r2SCAN+rVV10 predicts that the reaction Ta(NtBu)(NMe2)3 → Ta(NMe2)3* + NtBu* (Ta(NtBu)(NMe2)3 = (tert-butylimido)tris(dimethylamido)tantalum) on bare Ru(0001) (1.01 nm² cell) (remark: not checked against measurements) has a ΔEr for forming the adsorbed products from the non-interacting reactants of -3.85 eV. rev-vdW-DF2 gives O adatom overlayer on Pt(111) (lateral cell area: 1.29 nm²) (remark: lies above a mixture of thinner and denser layers in rev-vdW-DF2) an adsorbate formation energy averaged over the layer, 12.4 nm⁻², with the chemical potential set by O2(g) of -0.54 eV and an adsorbate formation energy averaged over the layer, 13.2 nm⁻², with the chemical potential set by O2(g) of -0.46 eV. r2SCAN-D4//ωB97X-D3(BJ) predicts that the gas-phase ion-pair dissociation e⁻ + SeO2Br2 → SeO2Br⁺ (rearranged) + Br⁻ + e⁻ (remark: not checked against measurements) has a 0 K thermochemical threshold energy of 7.40 eV. DFT-r2SCAN predicts that a Ga atom (bonded to 5 O; 3.66 Å from the defect) at an O vacancy (charge 0; the missing O was bonded to 1 In, 1 Ga and 2 Zn; nearest metals In at 1.5 Å, Ga at 1.8 Å, Zn at 1.8 Å, Zn at 2.8 Å and Ga at 3.7 Å) in a-In–Ga–Zn–O with cation ratio In:Ga:Zn = 2:1:1 (remark: such values missed their lab check; a learned potential made the glass) has a ⁷¹Ga C_Q of 6.1 MHz and a quadrupolar asymmetry parameter ηQ of 0.74. r2SCAN+rVV10 gives a lone copper adatom at a close-packed step on Cu(100) whose edge has nickel in every second site (remark: this method missed its lab check on barriers; the added element's arrangement is assumed) a terrace migration energy for hopping, upper terrace of 0.628 eV, an energy barrier for hops parallel to the step, at its lower edge of 0.397 eV, an activation energy for hopping down over the step edge, starting at the upper edge of 0.806 eV, an ES barrier for descent by hopping, E_saddle(step) − E_saddle(terrace) of 0.094 eV, a step-down diffusion barrier via atomic exchange, relative to the upper-edge site of 0.650 eV and an ES barrier for descent by exchange, E_saddle(step) − E_saddle(terrace) of -0.062 eV. DFT (LDA) gives Mn-doped polar orthorhombic ZrO2 (Pca2₁) with Mn on 3.12% of cation sites and charge-compensating vacancies on 1.56% of O sites (σ = 0, Zr31MnO63 SQS (one configuration), monodomain, direction 1 = longest axis, direction 3 = +P defined from the fluorite structure) (remark: not checked against measurements) a piezoelectric tensor component d33 of -3.2 pm/V, a piezoelectric tensor component d31 of -0.4 pm/V, a piezoelectric tensor component d32 of -3.2 pm/V, a piezoelectric tensor component d15 of -1.9 pm/V, a piezoelectric tensor component d24 of 9.5 pm/V and a d33,f of a substrate-clamped film along the c axis of -4.46 pm/V. DFT-r2SCAN predicts that sphalerite-structure ZnO:Sr (25 at.% of cations) (fully relaxed, single Zn36Sr12O48 SQS) (remark: the same calculation in HSE06 missed its lab check) has a calculated band gap (counting any defect levels) of 1.72 eV. r2SCAN+rVV10 gives the reaction N-H* + Mo(NMe2)4 → N-Mo(NMe2)3* + HNMe2 (Mo(NMe2)4 = tetrakis(dimethylamido)molybdenum) at a full inhibitor layer of acetic acid (bound by AcOH + NH2* → C2H3O2* + NH3; 4.3 per nm²), less one molecule per cell, on a-Si3N4 slab terminated by NH2 (4.3 nm⁻²) and NH (4.3 nm⁻²) (slab cell with a surface area of 1.16 nm²) (remark: one patch of a glass that a learned potential made; the slab has a lower form) a Bader charge on the reacting H atom in the transition state of 0.49 e and a Bader charge on the reacting Mo atom in the transition state of 1.98 e. r2SCAN+rVV10 gives Sc in place of Al paired with Sc in place of Al at the 180° domain wall on (10-10) in wurtzite AlN (the zigzag inversion boundary IDB*, charge 0, defect at (0.333, 0.667, 0) and (-0.333, 0.333, -0.5) of the non-polar parent's cell, one defect per 93 Å² of wall, wall moving held flat) (remark: not checked against measurements) a ΔE_barrier for the DW to pass the defect, overall, easier direction of 3.263 eV, a highest overall energy barrier for domain-wall motion past the defect in the harder direction of 3.303 eV and a domain-wall motion barrier without the defect, for the same wall area of 3.109 eV. r2SCAN-D4//PBE0-D3(BJ) predicts that the gas-phase reaction MnCp2 + HF → MnCpF + CpH (remark: not checked against measurements; a ground state's spin is unsure) has a molar enthalpy of reaction, Δ_rH_m, at 298 K of -22.5 kJ/mol. r2SCAN+rVV10 predicts that a substrate-free HfO2 film with a thickness of 8 cation layers, cut parallel to the (101) plane of the polar Pca21 crystal (polar c axis, 1 O adsorbed as peroxide per 36 Å² cell on each surface) (remark: not checked against measurements; it may have no barrier to the lower form; only metastable) has a mean bond length of peroxide O bound to 3 cations (at the polarization's positive face) of 2.27 Å and a mean Bader charge of peroxide O bound to 3 cations (at the polarization's positive face) of -0.77 e. harmonic transition-state theory on r2SCAN+rVV10//rev-vdW-DF2 gives the decomposition SiCl2F2* → SiCl2F* + F* over MnP-structured RhSi (011), Si termination, axes b < a < c (remark: the same calculation in rev-vdW-DF2 missed its lab check on barriers; further bonds break past the saddle) a log10 of the forward rate constant in s⁻¹ at 200 °C of 3.3, a log10 of the forward rate constant in s⁻¹ at 300 °C of 4.8, a log10 of the forward rate constant in s⁻¹ at 400 °C of 5.9, a common logarithm of the rate constant of the back reaction in s⁻¹ per site, at 300 °C and unit coverages of -4.9 and a log10 of the reactive sticking probability at 300 °C of -7.6. HSE06 on r2SCAN geometries predicts that a Zn atom (bonded to 3 O and 1 H; to 4 O without the defect; 1.63 Å from the defect) at an O vacancy holding one H (charge -1; as H on metal; the missing O was bonded to 1 In, 1 Ga and 1 Zn; nearest metals Zn at 1.6 Å, Ga at 2.0 Å, In at 2.5 Å, Ga at 3.2 Å and Zn at 3.7 Å) in amorphous InGaZnO4 of low density (4.75 g/cm³) (remark: such values missed their lab check; a learned potential made the glass; metals trap two of the electrons, and in HSE06 such forms are almost never as stable as charge +1) has an electric quadrupole interaction constant C_Q(⁶⁷Zn) of -20.8 MHz. LAK predicts that orthorhombic CaMgPd [Pnma] (r2SCAN-relaxed structure, b < a < c) has a ⟨vF⟩ of 7.04 ×10⁵ m/s. HSE06 on r2SCAN+rVV10 geometries predicts that antipolar orthorhombic (Pbca) Hf0.5Zr0.5O2 with Sc on 6.25% of the cation sites, compensating vacancies on 1.56% of the O sites and uncompensated vacancies on 1.56% of the O sites (stress-free, one quasi-random Hf15Zr15Sc2O62 cell) (remark: not checked against measurements) has a calculated band gap (counting any defect levels) of 2.10 eV. r2SCAN+rVV10//rev-vdW-DF2 predicts that the reaction Rh(acac)(cod)(g) + 53/2 O3(g) → Rh(s) + 13 CO2(g) + 7 H2(g) + 53/2 O2(g) + 5/2 H2O(g) (acac: acetylacetonate, cod: 1,5-cyclooctadiene) (remark: this method missed its lab check, putting depositions too far uphill) has a ΔE_elec of reaction of -98.59 eV, a thermodynamic driving force as ΔG of reaction at 200 °C, each gas at 1 bar of -113.80 eV, a thermodynamic driving force as ΔG of reaction at 300 °C, each gas at 1 bar of -116.78 eV and a thermodynamic driving force as ΔG of reaction at 400 °C, each gas at 1 bar of -119.73 eV. optB88-vdW//PBE0-D3(BJ) gives the gas-phase reaction Al(CH3O)(CH3)2 → Al(CH3O)(CH3) + CH3 (remark: not checked against measurements) a 298 K enthalpy of reaction of 324.2 kJ/mol. r2SCAN-D4//ωB97X-D3(BJ) gives Cl⁻ production by DEA to gas-phase Si(SiH3)Cl with Si(SiH3) as the neutral fragment (remark: not checked against measurements) a 0 K thermochemical threshold energy of 0.72 eV. ωB97X-D3(BJ) predicts that gaseous AcOnBu⁺ (doublet, rearranged, cation of: butyl acetate) has a minimum Hirshfeld charge on a single O atom of -0.10 e, a Hirshfeld charge of the most positive oxygen atom of -0.05 e, a minimum Hirshfeld spin population on any O atom of 0.00 and a maximum Hirshfeld atomic spin population for O of 0.08. rev-vdW-DF2 gives substitutional Br on one Si site 3.2 Å below the Si-terminated Mo3Si(110) surface a z(Br) − z(top atoms of clean surface) of -3.24 Å, a Br offset from the lattice site of 0.02 Å, a d_min(Br–Mo) of 2.65 Å, a net Bader charge of Br of -0.64 e and a maximum host-atom displacement of 0.22 Å. r2SCAN-D4//ωB97X-D3(BJ) gives the gas-phase dissociation HfCl3(OMe) → HfCl2(OMe) + Cl (remark: not checked against measurements) a BDE at 0 K of 5.29 eV. LDA on r2SCAN+rVV10 geometries predicts that a polar Pca2_1 Hf0.5Zr0.5O2(001) slab between the (110) faces of two platinum electrodes shorted together (8 cation planes thick, ordered alloy, fcc Pt strained to fit the film, abrupt single-domain model, polarization counted from cubic fluorite, polarized from bottom to top, with one O moved from the film's outermost layer into the electrode at the top interface, one per 79 Å², neutral cell) (remark: not checked against measurements; the electrode is strained by up to 5.7%; an electrode reconstructed; the defect is spread over several sites; includes a change in the film far from the defect; includes the electrode's rearranging; an unfinished lab check has two electrodes in the wrong order) has an energy cost of moving the O atom from the film into the electrode of 2.92 eV. DFT-r2SCAN gives a Ga atom (bonded to 5 O at 1.86 to 2.07 Å) in a-In–Ga–Zn–O with cation ratio In:Ga:Zn = 1:2:1 (no defects, quench #4) (remark: such values missed their lab check; a learned potential made the glass) a ⁷¹Ga C_Q of 9.3 MHz and a quadrupolar asymmetry parameter ηQ of 0.72. ωB97M-V//r2SCAN+rVV10 predicts that the reaction Y(acac)* + F* + Sn(acac)2(g) → Y(acac)2* + SnF(acac)(g) at a top Y atom (originally bonded to 3 O and 3 F) on fluorinated bixbyite Y2O3(111), with 3.1 F per nm² (1.94 nm² cell) (remark: not checked against measurements; a state may be metastable) has a reaction energy of ligand uptake of -0.08 eV.